Q: What does r2SCAN+U give for Na14Cu7Ti5Sn2O28 (P-1)?
A: The lowest optical vibration at Γ is 59 cm⁻¹.

Q: What does HSE06 give for Ag3AsS4 (I-42m, #121)?
A: The calculated least direct gap is 1.63 eV, the density is 4.73 g/cm³ and the energy above competing phases is 11 meV/atom.

Task: estimate the r²SCAN result for the nickel gallium germanide NiGaGe (F-43m, #216).
Answer: net moment 0.0 μB/atom

Task: estimate the Boltzmann equation in PET-MAD, on a structure that the potential relaxed and DFT didn't result for Cs2KCdGaSe4 (P212121) (temperature: 300).
Answer: mean lattice thermal conductivity at 300 K by the Boltzmann equation in a learned potential 0.33 W/(m K), lattice thermal conductivity in its best direction at 300 K by the Boltzmann equation in a learned potential 0.37 W/(m K), lattice thermal conductivity in its worst direction at 300 K by the Boltzmann equation in a learned potential 0.27 W/(m K), ratio of the best direction's lattice thermal conductivity to the worst's at 300 K by the Boltzmann equation in a learned potential 1.36, mean lattice thermal conductivity with one isotope of each element at 300 K by the Boltzmann equation in a learned potential 0.33 W/(m K) and mean width of the phonons, as a share of their frequency, at 300 K by the Boltzmann equation in a learned potential 4.37 %

Q: What does r²SCAN give for Ge24Se5 (Imm2, #44)?
A: The volume is 26 Å³/atom.

Q: What does r²SCAN give for the yttrium rhenium boride YReB2 (Pnma, #62)?
A: The net moment is 0.0 μB/atom.

Q: What does r²SCAN give for PON (I41/a, #88)?
A: The shear modulus is 32 GPa and the Young's modulus is 59 GPa.

Q: What does r2SCAN+U give for the potassium thallium copper oxide KTl3Cu4O4 (Cm, #8)?
A: The shear modulus is 11 GPa and the Young's modulus is 30 GPa.

Q: What does r2SCAN+U give for the copper palladium oxide CuPdO2 (Pmna, #53)?
A: The bulk modulus is 173 GPa.

Q: What does HSE06 give for TlBaLaSi3O9 (P-1)?
A: The calculated band gap is 5.4 eV.

Task: estimate the a learned potential, Reuss's bound at 300 K, on a structure that the potential relaxed and DFT didn't result for MgNi2Pb (Fm-3m).
Answer: Reuss bulk modulus at 300 K by a learned potential 97.4 GPa

Task: estimate the r²SCAN result for Mg5Ca2Li5C6P6 (P3m1, #156).
Answer: shear modulus 51 GPa and Young's modulus 125 GPa

Task: estimate the r²SCAN result for AgBaNaSiTe4 (I-4, #82).
Answer: shear modulus 11 GPa and Young's modulus 29 GPa

Task: estimate the r²SCAN result for SrCaHgSn intermetallic (P4/nmm, #129).
Answer: volume 30 Å³/atom

Task: estimate the a model fitted to full electron-phonon transport (PBEsol, on bands fitted to HSE06's) result for the tungsten sulfide WS2 (P63/mmc, #194) (carriers: holes).
Answer: best power factor with holes, as a mean over directions, by a model fitted to full matrix elements 51 μW/(cm K²)

Task: estimate the r²SCAN result for the lutetium titanium oxide Lu2TiO5 (Cmcm, #63).
Answer: density 7.10 g/cm³, energy above competing phases 74 meV/atom and cohesive energy 7.03 eV/atom